Simulation summary

rev-vdW-DF2 run on Al(CH3CH(CH2)CH3)2(hfac) adsorbed on Al/Cu-terminated θ-CuAl2(101), hfac: hexafluoroacetylacetonate (remark: the surface itself rearranges) finished: minimum adsorbate–surface O–Al distance = 1.86 Å, minimum adsorbate–surface C–Cu distance = 2.09 Å, Al–C bond length in the adsorbate = 1.98 Å, longest C-C bond length in the adsorbate = 1.55 Å, longest Al-O bond length in the adsorbate = 1.97 Å, longest O-C bond length in the adsorbate = 1.47 Å
ωB97M-V/C-PCM//B3LYP-D4 run on Si–C bond cleavage in the SiC or SiCO cluster model SiF3-CH2Si(OH)3 by OH⁻ in aqueous solution, 3 additional explicit H₂O, etchant at 1 mol L⁻¹, alternative pathway (associative) rather than the lowest found (remark: this method missed its lab check) finished: overall free-energy barrier ΔG‡ (25 °C, largest climb from the reactants or any earlier minimum) = 146.8 kJ mol⁻¹
PBEsol on HSE06 geometries run on 4H-silicon carbide [P6_3mc], carbon-on-silicon antisite defect neighboring a nitrogen dopant on a carbon site, 4H polytype, charge 0, spin 1/2, on the hexagonal site of C and the quasi-cubic site of Si, about Cs symmetry, nucleus: C with 4 Si at 1.88 to 1.90 Å, 4.41 Å from the atom with the most spin finished: ¹³C Fermi contact term a = 19.0 MHz, dipolar ¹³C hyperfine coupling constant T (A∥ = a_iso + 2T) = 1.83 MHz, N↑ − N↓ in the atom's Voronoi cell = 0.019 electrons
rev-vdW-DF2 run on elementary step SiCl4* → SiCl3* + Cl* on CoSi(100) (Co/Si termination) precovered with 1.9 cyclopentadienyl (Cp) per nm², simulation cell of 1.56 nm² in the surface plane (remark: this method missed its lab check on clean surfaces' barriers; any barrier to entering the layer is left out; DFT didn't follow the whole path) finished: transition-state energy referenced to the vapour-phase reactant = -0.34 eV
ωB97M-V/C-PCM//B3LYP-D4 run on aqueous-phase reaction of F⁻/NH4⁺ with the low-k OSG model cluster Si(CH3)2(OH)–OSiH3 that breaks the Si–O bond, associative route in 1 M pre-associated etchant with 3 extra explicit solvent waters (remark: this method missed its lab check) finished: overall free-energy barrier ΔG‡ (25 °C, largest climb from the reactants or any earlier minimum) = 71.3 kJ mol⁻¹, log₁₀(k_TST/s⁻¹) per bond (25 °C, [preassociated etchant] = 1 M) = 0.3
DLPNO-CCSD(T)/CBS//B3LYP-D4 plus ωB97M-V/SMD solvation run on Ge-Si bond-breaking step in wet etching of SiGe (modeled by the GeH2(SiH3)-SiH3 cluster) by liquid water, direct mechanism in pure water, no adduct, 2 extra explicit H2O (remark: this method missed its lab check) finished: ΔG of the reactant complex vs. separated reactants (25 °C) = 26.4 kJ mol⁻¹, ΔG‡ relative to separated reactants (Ge-O forming, Ge-Si breaking, H transfer, 25 °C) = 227.9 kJ mol⁻¹, Gibbs free energy of the product complex relative to the separated reactants at 25 °C = 40.4 kJ mol⁻¹
rev-vdW-DF2 run on α-cristobalite SiO2(101) slab bearing 4.9 single silanols (≡Si-OH) per square nanometer of surface, band of the bend of OH bonded to Si (the higher in wavenumber of 2 such; one mode per cell) at the reacting site after the step Hf-O-H* + InMe3 → Hf-O-InMe2* + CH4 (earlier: HfCl4 binds at O-H and loses Cl as HCl, then H2O replaces the grafted group's Cl with OH, releasing HCl (three times)), lateral cell size 1.6 nm² (remark: such values missed their lab check in r2SCAN+rVV10; the product may have lower forms) finished: ν̃_harm = 1047 cm-1
BEEF-vdW on rescaled rev-vdW-DF2 geometries run on S in place of one Si atom in the top plane of the Si/Ti-terminated Ti5Si3(0001) surface (remark: the same calculation in rev-vdW-DF2 missed its lab check on pure metals) finished: substitution energy of S for Si (S referenced to gas-phase H2S minus H2, Si to solid Si) = -2.04 eV